Simulation summary

1. H_i near the interface of Si0.5Ge0.5 pseudomorphically grown on Si(001), 0.0 Å into the Si from interface 1, bonded to 1 Ge + 1 Si at charge +1, bonded to 1 Si at charge -1: HISS (remark: one site in one model; shallow levels aren't counted) stable charge state q at EF = EV (Si0.5Ge0.5) 1 e, thermodynamically stable charge state at EF = E_CBM in Si0.5Ge0.5 -1 e